Simulation summary

Task: estimate the GGA-PBE result for ordered MnSe$_{0.5}$Te$_{0.5}$ (No. 187) (-2.4% biaxial strain in the (0001) plane) (remark: doubtful).
Answer: density of electronic states g(E) within roughly 0.2 eV on either side of the Fermi level 0.127 states/eV per atom

Task: estimate the GGA-PBEsol result for YPdGe (F-43m).
Answer: density of electronic states g(E) within roughly 0.2 eV on either side of the Fermi level 1.137 states/eV per atom and average Fermi velocity 2.589 10⁵ m/s

Task: estimate the GGA-PBEsol result for Cu$_{5}$Ni$_{4}$Co (No. 187) (+3% biaxial strain in the (0001) plane) (remark: doubtful).
Answer: density of electronic states g(E) within roughly 0.2 eV on either side of the Fermi level 0.959 states/eV per atom, maximum local spin moment 1.661 Bohr magnetons and strain-induced change in total energy 21.97 meV/atom

Task: estimate the GGA-PBEsol result for VTiSi$_{2}$ (No. 71) (+2% uniaxial strain along [001]).
Answer: density of electronic states g(E) within roughly 0.2 eV on either side of the Fermi level 0.643 states/eV per atom, average Fermi velocity 4.021 10⁵ m/s, strain-induced change in total energy 1.896 meV/atom and uniaxial stress (tension positive) 2.335 GPa

Q: What does LDA give for V3PdCu3Mg (P4mm) (+2.4% biaxial strain in the (001) plane) (remark: doubtful: the average over energy may be far from the value at the Fermi level itself, and can even change the other way)?
A: The density of electronic states g(E) within roughly 0.2 eV on either side of the Fermi level is 0.626 states/eV per atom.

Q: What does GGA-PBEsol give for AuSbTe$_{2}$ (No. 160)?
A: The density of electronic states g(E) within roughly 0.2 eV on either side of the Fermi level is 0.573 states/eV per atom and the average Fermi velocity is 8.671 10⁵ m/s.

Task: estimate the LDA result for WPCl (P-6m2) (at 1 GPa).
Answer: density of electronic states g(E) within roughly 0.2 eV on either side of the Fermi level 0.630 states/eV per atom

Q: What does GGA-PBE give for FeZrCa$_{2}$O$_{6}$ (No. 225) (remark: doubtful)?
A: The density of electronic states g(E) within roughly 0.2 eV on either side of the Fermi level is 0.343 states/eV per atom, the spin polarisation of the electronic states near the Fermi level is -100 % and the maximum local spin moment is 1.589 Bohr magnetons.

Q: What does GGA-PBEsol give for a freestanding sheet of SnNbS$_{4}$?
A: The density of electronic states g(E) within roughly 0.2 eV on either side of the Fermi level is 0.492 states/eV per atom.

Task: estimate the GGA-PBEsol result for B2CTe (P3m1).
Answer: density of electronic states g(E) within roughly 0.2 eV on either side of the Fermi level 0.236 states/eV per atom and average Fermi velocity 6.192 10⁵ m/s

Q: What does GGA-PBE give for Au2Sb (P4/nmm)?
A: The density of electronic states g(E) within roughly 0.2 eV on either side of the Fermi level is 0.443 states/eV per atom.

Q: What does rev-vdW-DF2 give for Sb4PI (P4mm)?
A: The density of electronic states g(E) within roughly 0.2 eV on either side of the Fermi level is 0.493 states/eV per atom.

Task: estimate the r²SCAN result for 1T-platinum(IV) selenide (No. 164) (+2% uniaxial strain along [0001]).
Answer: density of electronic states g(E) within roughly 0.2 eV on either side of the Fermi level 0.188 states/eV per atom and average Fermi velocity 4.372 10⁵ m/s

Task: estimate the GGA-PBE result for ordered PtSn$_{0.5}$Si$_{0.5}$ (No. 31) (+2% biaxial strain in the (001) plane).
Answer: density of electronic states g(E) within roughly 0.2 eV on either side of the Fermi level 0.301 states/eV per atom

In experiments on unstrained PdCo (phase not stated), the ordered moment is 2 μB (for Co, neutron diffraction).
Q: What does GGA-PBEsol give for PdCo (No. 187) (on the lattice of CoAg)?
A: The density of electronic states g(E) within roughly 0.2 eV on either side of the Fermi level is 1.114 states/eV per atom, the average Fermi velocity is 3.289 10⁵ m/s, the spin polarisation of the electronic states near the Fermi level is -72.06 % and the maximum local spin moment is 2.041 Bohr magnetons.

Q: What does LDA give for WNbC$_{2}$ (No. 47) (at 3 GPa)?
A: The density of electronic states g(E) within roughly 0.2 eV on either side of the Fermi level is 0.493 states/eV per atom and the average Fermi velocity is 5.728 10⁵ m/s.

Q: What does TPSS give for AuO$_{2}$ (gold dioxide) (No. 225)?
A: The density of electronic states g(E) within roughly 0.2 eV on either side of the Fermi level is 0.801 states/eV per atom and the average Fermi velocity is 3.346 10⁵ m/s.

Q: What does LDA give for In2GaSb3 (P3m1) (+3% biaxial strain in the (0001) plane, other dimensions held) (remark: doubtful)?
A: The density of electronic states g(E) within roughly 0.2 eV on either side of the Fermi level is 0.044 states/eV per atom.

Task: estimate the LDA result for ScN (scandium(III) nitride) (No. 225) (on the lattice of TiN).
Answer: density of electronic states g(E) within roughly 0.2 eV on either side of the Fermi level 0.049 states/eV per atom, modulus of rigidity (Hill average) 254.1 GPa, Young's modulus (Voigt–Reuss–Hill average) 640.6 GPa, elastic tensor component C$_{11}$ 963.8 GPa, elastic tensor component C$_{12}$ 186.9 GPa and elastic tensor component C$_{44}$ 190.0 GPa

Task: estimate the PBE+D3(BJ) result for ordered ReS1.5Se0.5 (P3m1, #156) (at the lattice parameters of W2S3Se).
Answer: density of electronic states g(E) within roughly 0.2 eV on either side of the Fermi level 0.777 states/eV per atom, spin polarisation of the electronic states near the Fermi level 14.81 % and maximum local spin moment 0.310 Bohr magnetons

Q: What does GGA-PBEsol give for Sr2RuTaO6 (P4/mmm) (+1.6% biaxial strain in the (001) plane)?
A: The density of electronic states g(E) within roughly 0.2 eV on either side of the Fermi level is 0.312 states/eV per atom, the spin polarisation of the electronic states near the Fermi level is -23.48 %, the maximum local spin moment is 0.737 Bohr magnetons, the strain-induced change in total energy is 8.471 meV/atom and the average in-plane stress (tensile positive) is 6.770 GPa.

Q: What does r²SCAN give for IrCu (P-6m2)?
A: The density of electronic states g(E) within roughly 0.2 eV on either side of the Fermi level is 1.129 states/eV per atom and the average Fermi velocity is 3.110 10⁵ m/s.

Task: estimate the GGA-PBE result for NbTiCSi (No. 160).
Answer: density of electronic states g(E) within roughly 0.2 eV on either side of the Fermi level 0.624 states/eV per atom and average Fermi velocity 3.895 10⁵ m/s

Q: What does PBE+D3(BJ) give for InGaAl2Se6 (P-3m1) (+1.5% biaxial strain in the (10-10) plane)?
A: The density of electronic states g(E) within roughly 0.2 eV on either side of the Fermi level is 0.363 states/eV per atom, the strain-induced change in total energy is 1.384 meV/atom and the average in-plane stress (tensile positive) is 0.741 GPa.

Q: What does LDA give for CuCo (No. 194)?
A: The density of electronic states g(E) within roughly 0.2 eV on either side of the Fermi level is 1.050 states/eV per atom, the average Fermi velocity is 3.105 10⁵ m/s, the spin polarisation of the electronic states near the Fermi level is -61.71 % and the maximum local spin moment is 1.429 Bohr magnetons.

Task: estimate the GGA-PBEsol result for NbCrAlC (P63mc).
Answer: density of electronic states g(E) within roughly 0.2 eV on either side of the Fermi level 0.539 states/eV per atom

Q: What does LDA give for Pb$_{2}$CuZr (No. 129) (+1.2% biaxial strain in the (001) plane)?
A: The density of electronic states g(E) within roughly 0.2 eV on either side of the Fermi level is 0.506 states/eV per atom.

Q: What does GGA-PBEsol give for shandite-type Tl$_{2}$Ni$_{3}$S$_{2}$ (-3% biaxial strain in the (10-10) plane)?
A: The density of electronic states g(E) within roughly 0.2 eV on either side of the Fermi level is 0.539 states/eV per atom, the strain-induced change in total energy is 11.47 meV/atom and the average in-plane stress (tensile positive) is -3.912 GPa.

Task: estimate the GGA-PBE result for fluorite-type PtGa2 (Fm-3m).
Answer: density of electronic states g(E) within roughly 0.2 eV on either side of the Fermi level 0.417 states/eV per atom and average Fermi velocity 9.912 10⁵ m/s

Task: estimate the GGA-PBEsol result for rutile-type iridium(IV) oxide (-4.5% uniaxial strain along [001], other dimensions held).
Answer: density of electronic states g(E) within roughly 0.2 eV on either side of the Fermi level 0.443 states/eV per atom, strain-induced change in total energy 46.54 meV/atom and uniaxial stress (tension positive) -31.82 GPa

Q: What does RPBE give for PtAu$_{2}$Ag (No. 216)?
A: The density of electronic states g(E) within roughly 0.2 eV on either side of the Fermi level is 0.336 states/eV per atom and the average Fermi velocity is 8.666 10⁵ m/s.

Q: What does GGA-PBE give for Al$_{5}$Hf$_{3}$ (No. 47)?
A: The density of electronic states g(E) within roughly 0.2 eV on either side of the Fermi level is 0.473 states/eV per atom.